First-principles data

Q: What does RPBE//rev-vdW-DF2 give for Mo(PF<sub>3</sub>)<sub>5</sub>* → Mo(PF<sub>3</sub>)<sub>4</sub>* + PF<sub>3</sub>* on Si-terminated Mo<sub>5</sub>Si<sub>3</sub>(110)?
A: The forward activation barrier from the adsorbed reactant is 0.63 eV.

Q: What does optB88-vdW//rev-vdW-DF2 give for the decomposition of MoF<sub>3</sub>* into MoF<sub>2</sub>* and F* over the Mo/Si-terminated (110) facet of MoSi<sub>2</sub> in its tetragonal phase (remark: the same calculation in rev-vdW-DF2 missed its lab check)?
A: The forward activation barrier from the adsorbed reactant is 0.72 eV.

Q: What does r2SCAN+rVV10//rev-vdW-DF2 give for the reaction N2H4* → 2 NH2* on Ru(0001) precovered with 3.1 Me-amd per nm² (1.59 nm² cell, Me-amd: N,N'-dimethylacetamidinate) (remark: the same calculation in rev-vdW-DF2 missed its lab check on clean surfaces' barriers)?
A: The forward activation barrier from the adsorbed reactant is 0.54 eV and the reverse activation barrier from the separately adsorbed products is 2.71 eV.

Task: estimate the optB88-vdW//rev-vdW-DF2 result for the reaction O2* → 2 O* on Rh(111) precovered with 2.5 Me-amd per nm² (1.57 nm² cell, Me-amd: N,N'-dimethylacetamidinate) (remark: the same calculation in rev-vdW-DF2 missed its lab check on clean surfaces' barriers).
Answer: forward activation barrier from the adsorbed reactant 0.06 eV and reverse activation barrier from the separately adsorbed products 2.57 eV

Task: estimate the rev-vdW-DF2 result for the reaction Rh(PF3)* → Rh* + PF3* on Al/Rh-terminated RhAl(110) precovered with 11.9 Al per nm² (1.01 nm² cell) (remark: this method missed its lab check on clean surfaces' barriers).
Answer: forward activation barrier from the adsorbed reactant 0.69 eV, reverse activation barrier from the separately adsorbed products 0.22 eV and ΔE<sub>TS</sub> relative to the clean surface (gas-phase reference for both) -2.51 eV

Q: What does optB88-vdW//rev-vdW-DF2 give for the dissociation of adsorbed MoF<sub>6</sub> into adsorbed MoF<sub>5</sub> and F on the H-covered, Si-terminated Mo<sub>3</sub>Si(110) surface (14.8 H nm⁻²) (1.35 nm² cell) (remark: the same calculation in rev-vdW-DF2 missed its lab check on clean surfaces' barriers)?
A: The forward activation barrier from the adsorbed reactant is 0.36 eV.

Q: What does RPBE//rev-vdW-DF2 give for the reaction AlH(CH3)2* → Al(CH3)2* + H* on Al-terminated θ-CuAl2(001) precovered with 1.1 iPr-amd per nm² (1.83 nm² cell, iPr-amd: N,N'-diisopropylacetamidinate)?
A: The forward activation barrier from the adsorbed reactant is 0.41 eV, the reverse activation barrier from the separately adsorbed products is 0.15 eV and the apparent activation barrier, referenced to the gas-phase reactant is -0.14 eV.

Q: What does RPBE//rev-vdW-DF2 give for the reaction Ti(CH3CH(CH3)O)3* → TiO(CH3CH(CH3)O)2* + CH3CHCH3* on N/Ti-terminated TiN(100)?
A: The forward activation barrier from the adsorbed reactant is 1.11 eV.

Q: What does optB88-vdW//rev-vdW-DF2 give for the reaction SiHCl3* → SiCl3* + H* on Ni/Si-terminated NiSi(111) precovered with 1.9 dmap per nm² (1.54 nm² cell, dmap: 1-dimethylamino-2-propoxide) (remark: the same calculation in rev-vdW-DF2 missed its lab check on clean surfaces' barriers; the layer has a lower arrangement that the search missed; the barrier may be too low, as DFT didn't follow the whole path)?
A: The forward activation barrier from the adsorbed reactant is 0.38 eV and the apparent activation barrier, referenced to the gas-phase reactant is -0.16 eV.

Q: What does RPBE//rev-vdW-DF2 give for the dissociation of adsorbed Al(CH<sub>3</sub>)I<sub>2</sub> into adsorbed Al(CH<sub>3</sub>)I and I on Mo(110) (remark: a bond is so stretched that an adsorbate may be little more than its pieces; a pose with a barely broken bond is lower)?
A: The forward activation barrier from the adsorbed reactant is 0.13 eV.

Q: What does optB88-vdW//rev-vdW-DF2 give for the dissociation of adsorbed SiH<sub>2</sub>I<sub>2</sub> into adsorbed SiH<sub>2</sub>I and I on the Cl-covered, Si-terminated NiSi<sub>2</sub>(111) surface (7.8 Cl nm⁻²) (1.15 nm² cell) (remark: the same calculation in rev-vdW-DF2 missed its lab check on clean surfaces' barriers; the barrier may be too high, as the path starts above the reactants' lowest state; the surface itself rearranges; the layer rearranges into a higher form than its reference, and a lower one may exist)?
A: The forward activation barrier from the adsorbed reactant is 2.82 eV, the apparent activation barrier, referenced to the gas-phase reactant is 2.36 eV and the ΔE<sub>TS</sub> relative to the clean surface (gas-phase reference for both) is 2.74 eV.

Task: estimate the r2SCAN+rVV10//rev-vdW-DF2 result for the breakup of surface-bound CH<sub>3</sub>N into an adsorbed CH<sub>3</sub> fragment and one nitrogen adatom on the scandium/silicon-terminated (010) face of ScSi (c the shortest axis, b the longest) (remark: the same calculation in rev-vdW-DF2 missed its lab check).
Answer: forward activation barrier from the adsorbed reactant 1.63 eV

Q: What does optB88-vdW//rev-vdW-DF2 give for the reaction SiH3CH3* → CH3* + SiH3* on Si-terminated PtSi(011) (axes b < a < c) precovered with 5.1 F per nm² (1.58 nm² cell) (remark: the same calculation in rev-vdW-DF2 missed its lab check on clean surfaces' barriers; it may split as it lands)?
A: The forward activation barrier from the adsorbed reactant is 2.13 eV.

Q: What does r2SCAN+rVV10//rev-vdW-DF2 give for CNH(a) → CN(a) + H(a) on the Al-terminated (100) face of NiAl (remark: the same calculation in rev-vdW-DF2 missed its lab check)?
A: The forward activation barrier from the adsorbed reactant is 1.82 eV.

Q: What does r2SCAN+rVV10//rev-vdW-DF2 give for the reaction CH3OH* → CH2OH* + H* on Ir(211) precovered with 12.8 F per nm² (1.09 nm² cell) (remark: the same calculation in rev-vdW-DF2 missed its lab check on clean surfaces' barriers)?
A: The forward activation barrier from the adsorbed reactant is 0.50 eV, the reverse activation barrier from the separately adsorbed products is 0.45 eV and the ΔE<sub>TS</sub> relative to the clean surface (gas-phase reference for both) is -0.23 eV.

Q: What does RPBE//rev-vdW-DF2 give for the reaction iPr-amd* → CH3CH(CH3)NC(CH2)NCH(CH3)CH3* + H* on Al/Cu-terminated η2-CuAl(001) (axes b < c < a) (iPr-amd: N,N'-diisopropylacetamidinate)?
A: The forward activation barrier from the adsorbed reactant is 1.80 eV.

Task: estimate the optB88-vdW//rev-vdW-DF2 result for IrCl(CO)<sub>3</sub>* → IrCl(CO)<sub>2</sub>* + CO* on Cl-precovered (5.9 nm⁻²) Al/Ir-terminated IrAl(110) (1.02 nm² cell) (remark: the same calculation in rev-vdW-DF2 missed its lab check on clean surfaces' barriers; the layer rearranges into a higher form than its reference, and a lower one may exist; an adsorbed state may be short-lived; the surface itself rearranges; further bonds break past the saddle).
Answer: forward activation barrier from the adsorbed reactant 0.40 eV

Q: What does RPBE//rev-vdW-DF2 give for the dissociation of adsorbed Pt(CH<sub>2</sub>CHCH<sub>2</sub>)<sub>2</sub> into adsorbed Pt(CH<sub>2</sub>CHCH<sub>2</sub>)(CH<sub>2</sub>CHCH) and H on Pt(111)?
A: The forward activation barrier from the adsorbed reactant is 0.95 eV and the apparent activation barrier, referenced to the gas-phase reactant is -0.26 eV.

Task: estimate the r2SCAN+rVV10//rev-vdW-DF2 result for the reaction Hf(N(CH3)2)Cp(NH)* → HfCp(NH)* + N(CH3)2* on Hf/N-terminated HfN(100) (remark: the same calculation in rev-vdW-DF2 missed its lab check).
Answer: forward activation barrier from the adsorbed reactant 1.33 eV

Q: What does r2SCAN+rVV10//rev-vdW-DF2 give for the reaction Hf(CH3O)(MeCp)(CH3)* → Hf(CH3O)(MeCp)* + CH3* on Si-terminated HfSi(210) (axes b < c < a) (remark: the same calculation in rev-vdW-DF2 missed its lab check)?
A: The forward activation barrier from the adsorbed reactant is 1.02 eV.

Task: estimate the RPBE//rev-vdW-DF2 result for the reaction Ru(tmm)(CO)2* → Ru(CO)2* + tmm* on Al/Ru-terminated RuAl(110) (tmm: trimethylenemethane).
Answer: forward activation barrier from the adsorbed reactant 0.42 eV

Task: estimate the rev-vdW-DF2 result for CH<sub>3</sub>CHCC* → CH<sub>3</sub>CCC* + H* on Co/Si-terminated CoSi<sub>2</sub>(110) (remark: this method missed its lab check).
Answer: forward activation barrier from the adsorbed reactant 0.69 eV

Q: What does r2SCAN+rVV10//rev-vdW-DF2 give for the reaction Al(N(CH3)2)2Br* → Al(N(CH3)2)Br* + N(CH3)2* on Al-terminated D023-ZrAl3(110) (remark: the same calculation in rev-vdW-DF2 missed its lab check)?
A: The forward activation barrier from the adsorbed reactant is 0.72 eV and the apparent activation barrier, referenced to the gas-phase reactant is -2.50 eV.

Q: What does r2SCAN+rVV10//rev-vdW-DF2 give for the reaction SiBr2Cl2* → SiBr2Cl* + Cl* on Si-terminated ZrSi2(021) (axes c < a < b) (remark: the same calculation in rev-vdW-DF2 missed its lab check; DFT didn't follow the whole path)?
A: The forward activation barrier from the adsorbed reactant is 0.25 eV and the apparent activation barrier, referenced to the gas-phase reactant is -0.20 eV.